{"formula": "pristine gold (100) surface", "case": "recoil ejection of Au from the surface, outward normal kick, outermost Au site with 8 Au-Au bonds to the surface, 1.35 nm² surface cell at 0 K", "xc": "r2SCAN molecular dynamics", "remark": "not checked against measurements", "outward kinetic energy of escaped gold (estimated, 4.465 eV recoil) [eV]": 0.13, "outward kinetic energy of escaped gold (estimated, 5.826 eV recoil) [eV]": 1.63}
{"formula": "monoclinic ZrO2", "sg": "P21/c", "case": "Pb on Zr's site, net spin 0 μB at charge 0 and 1 μB at charge -1", "xc": "r2SCAN + one-dimensional multiphonon theory with HSE06 coupling", "remark": "one charge is never the lowest (negative U); the host also self-traps holes; other routes probably dominate; such values missed their lab check badly, and real capture can be far faster", "hole capture cross-section σp at 300 K via direct multiphonon emission, defect charge q = -1 before capture [cm²]": 2.2e-23}
{"formula": "gaseous Co(CH3N(CH3)NH)Cl", "xc": "ωB97M-V//ωB97X-D3(BJ)", "lowest-energy spin multiplicity": 4}
{"formula": "*AlCl₂ → *AlCl + *Cl on NiAl(100) (Al-terminated)", "xc": "harmonic transition-state theory on rev-vdW-DF2", "remark": "this method missed its lab check on barriers", "log10 of the forward rate constant in s⁻¹ at 200 °C": 11.5, "log10 of the forward rate constant in s⁻¹ at 300 °C": 11.7, "log10 of the forward rate constant in s⁻¹ at 400 °C": 11.9, "300 °C reverse rate constant per site at unit coverages, log10(k/s⁻¹)": 6.7}